{"formula": "monoclinic GaAlZn2P2O2", "sg": "Pc, No. 7", "xc": "GGA-PBEsol", "longitudinal sound velocity v_l (polycrystalline) [km/s]": 5.955, "transverse elastic wave velocity in the polycrystal [km/s]": 3.103, "Debye temperature derived from elastic moduli [K]": 415.1}
{"formula": "cubic Mo2VNb", "sg": "Fm-3m, No. 225", "xc": "PET-OMAD-S (machine-learned potential)", "longitudinal sound velocity v_l (polycrystalline) [km/s]": 5.516, "transverse elastic wave velocity in the polycrystal [km/s]": 2.435, "Debye temperature derived from elastic moduli [K]": 330.5}
{"formula": "cubic AgCaSrP", "sg": "F-43m, No. 216", "xc": "AM05", "longitudinal sound velocity v_l (polycrystalline) [km/s]": 4.226, "transverse elastic wave velocity in the polycrystal [km/s]": 2.404, "Debye temperature derived from elastic moduli [K]": 274.9}
{"formula": "cubic VRhBa2O6", "sg": "Fm-3m, No. 225", "xc": "PET-MAD-S 1.6 (machine-learned potential)", "longitudinal sound velocity v_l (polycrystalline) [km/s]": 6.597, "transverse elastic wave velocity in the polycrystal [km/s]": 3.740, "Debye temperature derived from elastic moduli [K]": 534.6}
{"formula": "orthorhombic Al3P2As", "sg": "Imm2, No. 44", "xc": "GGA-PBEsol", "longitudinal sound velocity v_l (polycrystalline) [km/s]": 7.027, "transverse elastic wave velocity in the polycrystal [km/s]": 3.928, "Debye temperature derived from elastic moduli [K]": 470.2}
{"formula": "MgScAgNi", "sg": "F-43m", "xc": "PET-OMat-S (machine-learned potential)", "longitudinal sound velocity v_l (polycrystalline) [km/s]": 4.590, "transverse elastic wave velocity in the polycrystal [km/s]": 2.162, "Debye temperature derived from elastic moduli [K]": 281.0}
{"formula": "orthorhombic ordered Ta0.25Nb0.75Ru", "sg": "Imm2, No. 44", "xc": "GGA-PBEsol", "longitudinal sound velocity v_l (polycrystalline) [km/s]": 5.325, "transverse elastic wave velocity in the polycrystal [km/s]": 2.133, "Debye temperature derived from elastic moduli [K]": 288.6}
{"formula": "triclinic Al2W2S3O5", "sg": "P1, No. 1", "xc": "GGA-PBEsol", "longitudinal sound velocity v_l (polycrystalline) [km/s]": 5.885, "transverse elastic wave velocity in the polycrystal [km/s]": 3.149, "Debye temperature derived from elastic moduli [K]": 444.7}